Formula & Space group & Case & Functional & Result \\
\hline
VZrHfS$_{6}$ & #8 & non-spin-polarized & rVV10 & V/N 21.1 Å3/atom \\
Cd2Al2Te4Se & P-3m1 & - & Hartree-Fock & calculated lowest direct bandgap 6.771 eV \\
MoNbS$_{4}$ & #160 & at 1.5 GPa & LAK & mean density of states in a window of roughly ±0.2 eV centred on E$_{F}$ 0.442 states/eV per atom \\
In4GaAlN6 & #143 & - & LAK & CBM effective mass 0.12 m_e \\